1. orthorhombic Ru2PtAl3 intermetallic in Cmmm, #65, at 1.5 GPa: MS-B86bl atomic volume 13.4 Å3/atom
2. Cu5Ga in Cmmm: GGA-PBEsol (remark: without LO-TO splitting) highest-frequency Γ mode without LO–TO splitting 240 cm⁻¹
3. trigonal W4Se5Te3 in P3m1, #156: r2SCAN+rVV10 lowest optical-branch frequency at the BZ center (negative for an imaginary mode) 14.42 cm⁻¹
4. tetragonal Mn2FeCoAl8 intermetallic in I4/mmm, #139: r²SCAN net magnetization 0.50 μB/atom
5. rhombohedral Cd3MgSTe3 in R3m, #160: LDA E_form -0.52 eV per atom
6. tetragonal cadmium zinc tin arsenide CdZnSn2As4 in I-4, #82, at 4.5 GPa: r²SCAN computed Eg 0.41 eV
7. tetragonal Ag4Cl3Br in I-42m, #121, -0.75% uniaxial strain along [001]: r²SCAN energy relative to the unstrained structure 0.005 meV per atom, tension-positive uniaxial stress -0.008 GPa
8. Cd3Mg2S4Te in R3m: GGA-PBEsol atomic volume 25.7 Å3/atom
9. tetragonal Ag2CdI4 in I-42m, #121, +1.2% biaxial strain in the (100) plane: GGA-PBEsol atomic volume 36.4 Å3/atom
10. rhombohedral strontium lanthanum hafnium oxide SrLa2HfO6 in R3, #146: HISS computed min. direct gap 6.815 eV, hole conductivity effective mass (directional harmonic mean) 1.982 m_e, G_VRH 54.16 GPa, Hill-averaged Young's modulus 140.8 GPa, C11 239.2 GPa, C12 123.3 GPa
11. rhombohedral In5Ga2P5As2 in R3m, #160: GGA-PBEsol bulk modulus B0 67 GPa
12. KC2N2Br in C2/m: r²SCAN lowest optical-branch frequency at the BZ center (negative for an imaginary mode) -152.5 cm⁻¹
13. monoclinic Y2Au2SO3 in Pm, #6: LDA (remark: doubtful: it includes the strain energy of another functional's geometry) mixing enthalpy with respect to R-3m YAuO2 and R-3m YAuS2 68.61 meV per atom
14. monoclinic lead cadmium sulfide PbCd3S4 in Cm, #8, +3% biaxial strain in the (100) plane, other dimensions held: r²SCAN lowest optical-branch frequency at the BZ center (negative for an imaginary mode) 33.26 cm⁻¹
15. triclinic CuInSiTe3Se in P1, #1: GGA-PBEsol (remark: without LO-TO splitting) highest-frequency Γ mode without LO–TO splitting 362 cm⁻¹
16. monoclinic ZrTa2Nb2 intermetallic in C2/m, #12: optB88-vdW (remark: doubtful: it includes the strain energy of another functional's geometry) E_form 0.05 eV per atom
17. tetragonal NbNi2In intermetallic in P4/mmm, #123: OFR2 electronic DOS in a window of about ±0.2 eV centered on the Fermi energy 0.723 states/eV per atom, mean carrier speed at the Fermi energy 3.123 10⁵ m/s
18. rhombohedral MgIn2 intermetallic in R32, #155: GGA-PBEsol atomic volume 23.9 Å3/atom
19. rhombohedral Ge2Bi2Te5 in R3m, #160: r2SCAN+rVV10 computed Eg 0.36 eV
20. KNaCu2Se2 in P-3m1: WC (remark: doubtful: it includes the strain energy of another functional's geometry) E_form -0.62 eV per atom
21. rhombohedral Ba2Mg3In intermetallic in R-3m, #166, on the lattice of Ba2Mg3Al: HSE computed Eg 0.00 eV
22. tetragonal Hf2N2O in I4/mmm, #139: r²SCAN (remark: doubtful: two programs disagree under PBEsol) c-axis length 10.82 Å
23. rhombohedral BaHfBi2 intermetallic in R-3m, #166, +1% biaxial strain in the (0001) plane: GGA-PBEsol (remark: without LO-TO splitting) highest-frequency Γ mode without LO–TO splitting 121 cm⁻¹
24. Y3HfN4 in Cmmm: PET-OMat-S (machine-learned potential) bulk modulus B0 180 GPa
25. monoclinic lanthanum hafnium zirconium germanide La4Hf3ZrGe4 in C2/m, #12: r²SCAN crystal density 8.067 g cm⁻³, mean NN distance 2.981 Å, a 6.066 Å, b-axis lattice constant 16.47 Å, c-axis length 6.068 Å, interaxial angle β in the conventional cell 90.51 deg
26. monoclinic Ga3AlN2SbP in Cm, #8: GGA-PBEsol E_form -0.14 eV per atom
27. RuPt2Zn in I-4m2: PET-OMat-S (machine-learned potential) bulk modulus B0 218 GPa
28. trigonal TiAs2O6F2 in P-3m1, #164: r2SCAN+D3(BJ) computed Eg 2.94 eV
29. trigonal Nb4TiMo intermetallic in P-3m1, #164: GGA-PBEsol (remark: without LO-TO splitting) highest-frequency Γ mode without LO–TO splitting 249 cm⁻¹
30. trigonal Be4Zn4S7Se in P3m1, #156: GGA-PBEsol C13 44.98 GPa, C33 182.0 GPa, C44 37.60 GPa, Poisson's ratio from the Hill-averaged bulk and shear moduli 0.278, speed of sound (longitudinal, polycrystalline) 6.229 km s⁻¹, transverse elastic wave velocity in the polycrystal 3.457 km s⁻¹
31. monoclinic lithium cadmium titanium carbide Li2CdTi6C3 in Cm, #8: GGA-PBEsol Li–neighbour distance averaged over the 12 closest atoms 3.056 Å, Cd–neighbour distance averaged over the 12 closest atoms 3.047 Å
32. layered LiMoO2 in R-3m, #166, at 6 GPa: r²SCAN lowest optical-branch frequency at the BZ center (negative for an imaginary mode) 295.3 cm⁻¹